* half-Heusler BiNiSc: PBE mean atomic volume 20.4 Å3/atom
* monoclinic As2BaIn2 [#11]: r2SCAN total magnetic moment per atom 0.00 μB/atom
* orthorhombic bismuth oxysulfide [#58]: r2SCAN+rVV10 density 9.09 g/cc, formation energy with respect to competing phases -45 meV atom⁻¹, atomisation energy per atom 3.89 eV per atom
* rhombohedral Ag2F6IrLi [#148]: r2SCAN with spin-orbit coupling spin-orbit split-off energy Δ_SO (r2SCAN) 0.701 eV, VBM spin splitting (r2SCAN) 0.000 meV, Rashba spin-orbit coupling strength at the top of the valence band in r2SCAN 0.00 eV Å, r²SCAN spin-splitting energy ΔE at the CBM 0.000 meV, r²SCAN conduction-band-edge Rashba constant 0.00 eV Å
* RbLiMgI4 [I-4]: the RPA on the volume (on PBEsol's orbitals) volume in the random-phase approximation 41.24 Å3/atom
* hexagonal perovskite Ba5O15Ta4: r2SCAN calculated band gap E_g 3.62 eV [experimental value: optical gap 4.06 eV (undoped)]
* rhombohedral Ba2Cr2Fe4O11 [#146], transition: Néel: r2SCAN+U fit to orders, Monte Carlo Néel point from a spin-model fit to magnetic orders 568 K
* cubic Cl2NaTl [#227]: r2SCAN+rVV10 formation enthalpy -1.64 eV per atom
* hexagonal B2Fe3Nb [#191]: PBE density 7.77 g/cc, formation energy with respect to competing phases 83 meV atom⁻¹, atomisation energy per atom 6.07 eV per atom, DOS at the Fermi level 0.66 per eV per atom
* Gd4Mg3Ag9 [Pm-3m]: PBE shear elastic modulus 12 GPa, Young modulus 33 GPa
* LuSF [Pnma]: PBE total magnetic moment per atom 0.00 μB/atom
* Sb4SeS5 [P1]: r2SCAN+rVV10 formation energy with respect to competing phases 45 meV atom⁻¹
* monoclinic FeLi3NbO5 [#8]: r2SCAN+U lower of the donor d fraction at the top of the valence band and the acceptor d fraction at the bottom of the conduction band 73 %
* NaLiBeO2 [Pbcm]: r2SCAN+rVV10 total magnetic moment per atom 0.00 μB/atom
* tetragonal MgMnRhSn [#119]: r2SCAN mean atomic volume 16.6 Å3/atom
* tetragonal magnesium acetylide [#136]: HSE06 mean atomic volume 12.7 Å3/atom
* Li2SrBe(PO4)2 [P-1], no spin: r2SCAN mean atomic volume 10.3 Å3/atom
* monoclinic Ac3Fe4LaO12 [#6]: r2SCAN+U total magnetic moment per atom 0.00 μB/atom
* tetragonal BrClCs6Po2 [#99]: r2SCAN+rVV10 mean atomic volume 51.3 Å3/atom
* monoclinic AsBaLi2SbZn [#12], no spin: PBE density 4.78 g/cc, atomisation energy per atom 2.68 eV per atom
* monoclinic B2BeO4 [#6]: r2SCAN formation enthalpy -2.50 eV per atom
* monoclinic Ca3Li2Sb4 [#14]: HSE06 calculated direct band gap 0.85 eV
* monoclinic KNiO4Ru [#6]: r2SCAN+U formation enthalpy -1.38 eV per atom
* orthorhombic As2ClMn2Rb3 [#63]: r2SCAN+rVV10 mean atomic volume 29.8 Å3/atom